Simulation summary

We ran one-shot HSE06 on r2SCAN+rVV10 orbitals and geometries on an isolated slab with 5 metal-atom layers built from bulk P21/c Hf0.5Zr0.5O2 in the (111) orientation (alternately stacked Hf and Zr planes, 2 Cl replacing one O at a coverage of 1 substitution(s) per 49 Å² cell on each face) (remark: not checked against measurements; the k-mesh can miss a band edge) and found that its ionisation potential averaged over the two faces is 8.31 eV, its mean of the top- and bottom-surface EAs is 3.45 eV and its calculated band gap (counting any surface states) is 4.9 eV.
When a free-standing (112) film of 8 cation layers cut from tetragonal (P42/nmc) HfO2 (indexed on a 3.6 × 3.6 × 5.2 Å cell, with 1 × (O replaced by 2 Cl) on each face per 36 Å² cell) is calculated with one-shot HSE06 on r2SCAN+rVV10 orbitals and geometries (remark: this method missed its lab check; it may have no barrier to the lower form; only metastable; the k-mesh can miss a band edge), the IE from the bulk valence band edge (two-face mean) is 10.27 eV.
When a free-standing (110) film of 8 cation layers cut from polar orthorhombic (Pca21) ZrO2 (polar axis c, bare) is calculated with one-shot HSE06 on r2SCAN+rVV10 orbitals and geometries (remark: this method missed its lab check; the k-mesh can miss a band edge), the IE from the bulk valence band edge (two-face mean) is 6.85 eV.
We ran HSE06 on r2SCAN+rVV10 geometries on a freestanding (100)-oriented film of TiO2 in the α-PbO2 structure (Pbcn, 2 cation layers thick) (indices based on a 4.5 × 5.5 × 4.9 Å unit cell, bare surfaces) (remark: not checked against measurements; the film left that phase as it relaxed, and what it became depends on the search; the k-mesh can miss a band edge) and found that its ionisation potential averaged over the two faces is 9.00 eV, its mean of the top- and bottom-surface EAs is 4.23 eV and its calculated band gap (counting any surface states) is 4.8 eV.
When a free-standing (100) film of 4 cation layers cut from α-PbO2-type (Pbcn) GeO2 (indexed on a 4.3 × 5.3 × 4.8 Å cell, bare) is calculated with r2SCAN+rVV10 (remark: not checked against measurements; the k-mesh can miss a band edge), the ionisation potential averaged over the two faces is 8.79 eV, the mean of the top- and bottom-surface EAs is 6.32 eV and the calculated band gap (counting any surface states) is 2.5 eV.
When a polar o-phase (Pca21) ZrO2 (001) film with 6 layers of metal ions and vacuum on both sides (polar axis ∥ c, per 1×2 cell of 53 Å²: 2 OH⁻ on the positive face, 2 H⁺ on the negative face, 2 Al-for-Zr substitutions, 1 O vacancy, with Al in the surface cation layer at the negative end of the polarization) is calculated with r2SCAN+rVV10 (remark: not checked against measurements; includes a lasting rearrangement of the host; sensitive to the arrangement of H; the k-mesh can miss a band edge), the ionization potential (IP) on the positive-polarization side is 6.71 eV, the IP on the negative side of the polarization is 6.82 eV, the EA of the positively polarized surface is 2.66 eV, the χ (P⁻ surface) is 2.76 eV and the calculated band gap (counting any surface states) is 4.0 eV.